Computed values

## tetragonal magnesium indium telluride (I-4, no. 82)
r²SCANh results
calculated minimum direct energy gap: 2.22 eV
calculated band gap with SOC: 1.94 eV
crystal density: 5.03 g/cm³
energy relative to competing phases: -12 meV atom⁻¹
observed: MgIn2Te4 (β-Cu2HgI4 type, I-42m): density 5.39 g/cm³